First-principles data

1. amorphous InGaZnO4 of low density (5.24 g/cm³), mean spectrum of 8 random O atoms, defect-free, quenched sample 1, 1 eV broadening, energy scale calibrated to ZnO's measured peak: r2SCAN with half a core hole (remark: not checked against measurements; a learned potential made the glass) maximum cross-section σ_max of the 1st of 2 O K-edge absorption peaks 0.94 Mb, σ_abs at O K-edge peak 2 of 2 0.90 Mb